| compound | symmetry | theory | remark | result |
|---|---|---|---|---|
| RbClF6 | R-3m | SevenNet-0 (machine-learned potential) | doubtful: it relaxed to a cell whose proportions differ from the given one's by over 8% | shear modulus (Hill average) 2.17 GPa; Young's modulus (Hill average) 6.05 GPa; elastic constant C11 12.40 GPa; elastic constant C12 5.43 GPa; elastic constant C13 7.61 GPa; elastic constant C33 23.67 GPa |
| AlPd7 | P-1 | PET-MAD-S 1.6 (machine-learned potential) | - | shear modulus (Hill average) 42.28 GPa; Young's modulus (Hill average) 117.2 GPa; Poisson's ratio (Hill average) 0.385; longitudinal speed of sound in a polycrystal 4.559 km/s; transverse speed of sound in a polycrystal 1.969 km/s; elastic Debye temperature 270.4 K |
| Cu2Ni7 | P-62m | MACE-MPA-0 (machine-learned potential) | - | shear modulus (Hill average) 64.36 GPa; Young's modulus (Hill average) 172.1 GPa; elastic constant C11 292.7 GPa; elastic constant C12 140.3 GPa; elastic constant C13 95.23 GPa; elastic constant C33 333.6 GPa |
| Cu2Al5Ru | P-6m2 | PET-OMat-S (machine-learned potential) | - | shear modulus (Hill average) 22.16 GPa; Young's modulus (Hill average) 62.04 GPa; elastic constant C11 179.3 GPa; elastic constant C12 94.35 GPa; elastic constant C13 68.37 GPa; elastic constant C33 130.7 GPa |
| PbHg3Te4 | P-43m | MACE-MPA-0 (machine-learned potential) | - | shear modulus (Hill average) 2.30 GPa; Young's modulus (Hill average) 6.74 GPa; elastic constant C11 40.57 GPa; elastic constant C12 32.42 GPa; elastic constant C44 1.53 GPa; Poisson's ratio (Hill average) 0.468 |
| TaSi6CGe6 | R3m | MACE-MPA-0 (machine-learned potential) | - | shear modulus (Hill average) 30.98 GPa; Young's modulus (Hill average) 82.65 GPa; elastic constant C11 119.9 GPa; elastic constant C12 59.10 GPa; elastic constant C13 56.52 GPa; elastic constant C33 170.3 GPa |
| Si3CS8 | C2 | SevenNet-0+D3(BJ) (machine-learned potential) | - | shear modulus (Hill average) 8.89 GPa; Young's modulus (Hill average) 23.31 GPa; Poisson's ratio (Hill average) 0.310; longitudinal speed of sound in a polycrystal 3.966 km/s; transverse speed of sound in a polycrystal 2.079 km/s; elastic Debye temperature 240.9 K |
| Be4CdS2Se3 | Imm2 | PET-OMAD-S (machine-learned potential) | - | shear modulus (Hill average) 41.76 GPa; Young's modulus (Hill average) 105.8 GPa; Poisson's ratio (Hill average) 0.267; longitudinal speed of sound in a polycrystal 5.570 km/s; transverse speed of sound in a polycrystal 3.140 km/s; elastic Debye temperature 399.7 K |
| CoTaSi | R-3m | GGA-PBEsol | - | shear modulus (Hill average) 88.16 GPa; Young's modulus (Hill average) 230.0 GPa; elastic constant C11 304.2 GPa; elastic constant C12 134.9 GPa; elastic constant C13 142.8 GPa; elastic constant C33 316.9 GPa |
| W2CoNi4Cu | P4/mmm | SevenNet-0 (machine-learned potential) | - | shear modulus (Hill average) 76.24 GPa; Young's modulus (Hill average) 208.7 GPa; elastic constant C11 341.4 GPa; elastic constant C12 249.7 GPa; elastic constant C13 218.4 GPa; elastic constant C33 327.9 GPa |
| Al2Ag3Sr | P6/mmm | MACE-MPA-0 (machine-learned potential) | - | shear modulus (Hill average) 25.45 GPa; Young's modulus (Hill average) 66.04 GPa; elastic constant C11 76.28 GPa; elastic constant C12 34.48 GPa; elastic constant C13 43.39 GPa; elastic constant C33 103.4 GPa |
| AlAgZr | P-62m | PET-MAD-S 1.6 (machine-learned potential) | - | shear modulus (Hill average) 47.56 GPa; Young's modulus (Hill average) 125.2 GPa; elastic constant C11 168.3 GPa; elastic constant C12 74.40 GPa; elastic constant C13 98.66 GPa; elastic constant C33 145.7 GPa |
| AgNi2Zr5 | P-4m2 | SevenNet-0 (machine-learned potential) | - | shear modulus (Hill average) 17.83 GPa; Young's modulus (Hill average) 50.04 GPa; elastic constant C11 126.9 GPa; elastic constant C12 57.18 GPa; elastic constant C13 62.34 GPa; elastic constant C33 165.8 GPa |
| Cs2NaInF6 | Fm-3m | MACE-MPA-0 (machine-learned potential) | - | shear modulus (Hill average) 17.60 GPa; Young's modulus (Hill average) 44.55 GPa; elastic constant C11 50.37 GPa; elastic constant C12 22.39 GPa; elastic constant C44 20.52 GPa; Poisson's ratio (Hill average) 0.266 |
| FeSbO4 | I41md | MACE-MPA-0 (machine-learned potential) | - | shear modulus (Hill average) 81.98 GPa; Young's modulus (Hill average) 207.6 GPa; Poisson's ratio (Hill average) 0.266; longitudinal speed of sound in a polycrystal 6.691 km/s; transverse speed of sound in a polycrystal 3.778 km/s; elastic Debye temperature 552.0 K |
| NiRuGe2Si2 | R-3m | SevenNet-l3i5 (machine-learned potential) | - | shear modulus (Hill average) 12.23 GPa; Young's modulus (Hill average) 35.68 GPa; elastic constant C11 156.7 GPa; elastic constant C12 134.6 GPa; elastic constant C13 136.3 GPa; elastic constant C33 203.3 GPa |